Calculated properties

formula & space group & system & theory & remark & result \\
\hline
amorphous oxide with a metal composition of In:Ga:Zn = 1:4:1 & - & O atom (bonded to 3 Ga; 3.48 Å from the defect) at an O vacancy holding two H (charge 0; as two H on metals; the missing O was bonded to 2 Ga and 1 Zn; nearest metals Ga at 1.8 Å, Ga at 2.4 Å, Zn at 2.6 Å, Ga at 3.0 Å and Ga at 3.6 Å) & r2SCAN & such values missed their lab check; a learned potential made the glass; includes a lasting rearrangement of the glass & ¹⁷O NMR quadrupolar coupling parameter C_Q 5.31 MHz; electric-field-gradient (EFG) asymmetry η 0.29 \\
4H-silicon carbide & - & complex of an As dopant on a Si site and an interstitial H atom, at a hexagonal (h) Si lattice site, total spin moment 0 μB in the +2 charge state and 1 μB in the +1 charge state, a metastable rather than ground state in the +1 charge state & HISS & one charge is never the lowest (negative U); the pair isn't bound at some charges; this method missed its lab check & E(2+/1+) - E$_{VBM}$ 2.42 eV; E$_{CBM}$ - E(2+/1+) 1.26 eV \\
gaseous HfCpF & - & name: (cyclopentadienyl)fluorohafnium & binary-encounter-Bethe (BEB) theory on G0W0 levels//ωB97X-D3(BJ) & not checked against measurements; spin-contaminated & total electron ionization (EI) cross-section maximum 18.2 Å²; E(σ$_{max}$) for electron-impact ionization 71 eV \\
cubic boron nitride (BN) & F$\bar{4}$3m & Mn dopant on a B site & r2SCAN & - & QTAIM charge of the Mn atom with the defect in the +2 charge state 1.65 e; QTAIM charge of the Mn atom with the defect in the -1 charge state 1.29 e \\
clean ruthenium (10$\bar{1}$0) surface & - & ordered monolayer of the carboxylic acid C13H26O2 (R-COOH → RCOO* + ½ H2, R = dodecyl), 4.36 molecules/nm², 1 per cell & r²SCAN+rVV10 on rev-vdW-DF2 geometries & this kind of calculation missed its lab check; such changes were mostly too negative & Φ$_{coated}$ − Φ$_{uncoated}$ -1.38 eV \\
zinc(II) oxide (ZnO) & - & Pb dopant on a Zn site, total spin moment of 1 μB in the +1 charge state and 0 μB in the 0 charge state & DD-r²SCAN & such values missed their lab check & reorganization energy in charge state +1, from the optimized geometry of charge state 0 0.82 eV; HR factor, q = +1, starting at the q = 0 geometry 19; effective phonon frequency ħΩ for charge state +1 in the +1/0 configuration coordinate diagram 39 meV; reorganization energy in charge state 0, from the optimized geometry of charge state +1 0.78 eV; HR factor, q = 0, starting at the q = +1 geometry 19; effective phonon frequency ħΩ for charge state 0 in the +1/0 configuration coordinate diagram 36 meV \\
α-cristobalite SiO$_2$(101) slab bearing 4.9 single silanols (≡Si-OH) per square nanometer of surface & - & band of the bend of OH bonded to Hf and Si (one mode per cell) at the reacting site after the step O-SiMe3* + HfCl4 → O-HfCl3* + SiMe3Cl (earlier: SiMe3(NMe2) binds at O-H and loses NMe2 as HNMe2), 1.6 nm² supercell & rev-vdW-DF2 & such values missed their lab check in r2SCAN+rVV10; the product may have lower forms & harmonic vibrational wavenumber ν̃ 1124 cm⁻¹ \\
ligand-exchange intermediate for PtF$_6$(g) + BCl$_3$(g) → PtClF$_5$(g) + BCl$_2$F(g) & - & triplet, whose only reacting bonds are the old Pt-F and the new B-F & ωB97X-D3(BJ) & - & interatomic distance R(Pt-F) for the bond cleaved during the reaction 2.05 Å; Mayer bond order of the Pt–F bond broken in the reaction 0.36; interatomic distance R(B-Cl) for the bond cleaved during the reaction 3.43 Å; Mayer bond order of the B–Cl bond broken in the reaction 0.04; d(Pt–Cl) for the bond formed by the reaction 5.34 Å; Pt-Cl MBO (bond formed on reaction) 0.00 \\
Ir(EtCp)(chd) adsorbed on Ir(111) precovered with 5.6 NH per nm² & - & 1.61 nm² cell, chd: 1,3-cyclohexadiene & rev-vdW-DF2 & this method missed its lab check on clean surfaces; the layer rearranges into a lower form than its reference; the search may have missed a lower arrangement of the layer; it binds differently on the clean surface & adsorption energy relative to that on the clean surface (positive = destabilized) 0.50 eV \\
diamond-cubic Ge & Fd-3m & In on Ge's site next to interstitial Li, at the measured lattice, charge 0, atom: Li with 9 Ge at 2.57 to 2.87 Å and 1 In at 2.59 Å, part of the defect & PBEsol ΔSCF on r²SCAN geometries & such values missed their lab check, which had only other elements; one k-point can split like atoms by about 0.3 eV & Li 1s core-level binding energy shift relative to interstitial Li in charge state +1 -0.31 eV \\
a shorted capacitor of polar (Pca21) ZrO2 (001) between Mo(110) electrodes & - & 8 cation planes thick, bcc Mo strained to fit the film, abrupt single-domain model, polarization counted from cubic fluorite, polarized from bottom to top, with one O moved from the film's outermost layer into the electrode at the bottom interface, one per 80 Å², neutral cell, planes counted from the interface that the polarization points away from & r²SCAN+rVV10 & not checked against measurements & cation–anion polar displacement along the film normal in cation plane 2 0.27 Å; cation–anion polar displacement along the film normal in cation plane 3 0.28 Å; cation–anion polar displacement along the film normal in cation plane 4 0.29 Å; cation–anion polar displacement along the film normal in cation plane 5 0.29 Å; cation–anion polar displacement along the film normal in cation plane 6 0.29 Å; cation–anion polar displacement along the film normal in cation plane 7 0.29 Å \\
InGaZnO4 & P2/m & N on O's site next to Zn on Ga's site, with its cations ordered, on the O site with 2 Ga + 2 Zn neighbours at a mean 2.03 Å, net spin 1 μB at charge -1 and 0 μB at charge -2 & DD-r²SCAN & the pair isn't bound at some charges; such barriers missed their lab check, and real ones can be far lower & classical barrier for electron capture at charge state -1 (configuration-coordinate diagram) 0.08 eV; Marcus barrier for electron capture in charge state -1 0.07 eV; classical barrier to hole trapping by the defect in charge state -2, from configuration-coordinate curves 2.20 eV; Marcus barrier for hole capture in charge state -2 0.86 eV \\
gaseous FeH(CO) & - & name: carbonylhydridoiron & binary-encounter-Bethe (BEB) theory on Hartree-Fock orbitals with an ωB97M-V threshold & not checked against measurements & electron-impact ionisation rate coefficient for Maxwellian electrons at kT = 2 eV 2.3e-16 m³/s; electron-impact ionisation rate coefficient for Maxwellian electrons at kT = 3 eV 1.6e-15 m³/s \\
first transition state in the aqueous cleavage of the Si-O bond of Si(OH)3-OB(OH)2 (a cluster model of borosilicate glass) by H2F3⁻ & - & 3 further explicit waters, etchant at 1 mol/L, associative path; at this point: Si-F forms & B3LYP-D4/C-PCM & - & internuclear distance of the scissile Si–O bond to the leaving group 1.657 Å; magnitude of the imaginary vibrational frequency 155 cm⁻¹; internuclear distance of the nascent Si–F bond 2.255 Å; ∠(incoming group···central atom–leaving group) 178 ° \\
a-In-Zn-O (cation ratio In:Zn = 5:1) & - & Zn atom (bonded to 5 O; to 4 O without the defect; 3.47 Å from the defect) at interstitial H (charge -1; as a hydroxyl; nearest metals In at 2.6 Å, In at 2.7 Å, In at 2.7 Å, In at 3.0 Å and In at 3.1 Å) & LAK on r²SCAN geometries & such values missed their lab check; a learned potential made the glass; it may ionize in a larger cell; metals trap two of the electrons, and in HSE06 such forms are almost never as stable as charge +1; includes a lasting rearrangement of the glass & ⁶⁷Zn quadrupolar coupling constant C_Q 24.6 MHz \\
β-Si$_3$N$_4$(0001) surface with 6.0 NH$_2$ and 6.0 NH groups per nm² & - & surface N atom (bonded to H and Si, and to Si of the adsorbate; donating an H bond to N; level with the adsorbate-free surface's top heavy atom) beside the adsorbed product of the step N-SiH2Cl* + N2H4 → N-SiH2(NHNH2)* + HCl (earlier: SiH2Cl2 binds at N-H and loses Cl as HCl), areal coverage of 0.67 per square nanometer & HSE06 ΔSCF on r²SCAN+rVV10 geometries & its lab check passed, but had no case like this; the product may have lower forms & N 1s core ionization energy (relative to the vacuum level of the surface with no adsorbate, calibrated using one experimental peak) 401.49 eV; E$_B$(N 1s) − E$_B$(substrate N 1s) 1.06 eV \\